[hybrid DFT (HSE06)] silicon-I, Zn_Si-Zn_Si pair, charge +1, spin 1/2, about C2h symmetry, nucleus: Si with 4 Si at 2.33 to 2.36 Å, 3.81 Å from the atom with the most spin, mean of 4 alike (remark: probably depends on the cell's size; sensitive to the k-mesh; the isotropic part lacks core polarization): smallest-magnitude principal value of the ²⁹Si hyperfine tensor = -2.65 MHz, intermediate-magnitude principal value of the ²⁹Si hyperfine tensor = 3.06 MHz, ²⁹Si A-tensor eigenvalue of greatest magnitude = 3.33 MHz